Calculated properties

Sn3Pb3S2Se4 (C2) | PBEsol (remark: doubtful: the cell and its end members may not have kept one structure) | excess enthalpy over a mechanical mixture of Immm Pb3SSe2 and Immm Sn3SSe2: 1.856 meV atom⁻¹